Crystal	Symmetry	Case	Theory	Remark	Result
tetragonal GeO$_{2}$	-	Ge vacancy defect (VGe), charge -2, spin 1, about Ci symmetry, nucleus: Ge with 6 O at 1.74 to 1.96 Å, 1.9 Å from the atom with the most spin, mean of 2 alike	PBEsol on HSE06 geometries	-	germanium-73 quadrupole coupling constant (QCC) 29.4 MHz; net unpaired spin inside the atomic Voronoi polyhedron -0.006 electrons
alpha-quartz SiO$_{2}$	P3$_{2}$21, no. 154	C–Ge defect pair (CSi–GeSi), charge -1, spin 1/2, about C1 symmetry, nucleus: Ge with 4 O at 1.80 to 2.00 Å, part of the defect and with the most spin	DFT-HSE06	this charge is never the stable one	germanium-73 quadrupole coupling constant (QCC) 40.5 MHz; asymmetry parameter η 0.35; net unpaired spin inside the atomic Voronoi polyhedron 0.464 electrons; l = 0 projected spin population in the atom's PAW sphere 0.241 electrons; atomic p spin population ρ$_{p}$ (PAW sphere) 0.093 electrons; d-orbital spin population in the atom's PAW sphere 0.008 electrons
α-Al2O3	R-3c	Ge on Al's site next to interstitial H, charge -1, spin 1/2, about C3 symmetry, nucleus: Ge with 1 H at 1.48 Å and 3 O at 1.95 Å, part of the defect and with the most spin	r²SCAN on HSE06 geometries	-	germanium-73 quadrupole coupling constant (QCC) 121 MHz; net unpaired spin inside the atomic Voronoi polyhedron 0.469 electrons
4H-SiC	-	Ge–vacancy defect pair (GeSi–VC), 4H polytype, charge -1, spin 1/2, on the hexagonal site of C and the hexagonal site of Si, about C1 symmetry, nucleus: Ge with 3 C at 1.99 to 2.02 Å, part of the defect, 2.97 Å from the atom with the most spin	DFT-HSE06	-	germanium-73 quadrupole coupling constant (QCC) 43.3 MHz; asymmetry parameter η 0.29; net unpaired spin inside the atomic Voronoi polyhedron 0.085 electrons; l = 0 projected spin population in the atom's PAW sphere 0.019 electrons; atomic p spin population ρ$_{p}$ (PAW sphere) 0.030 electrons; d-orbital spin population in the atom's PAW sphere 0.004 electrons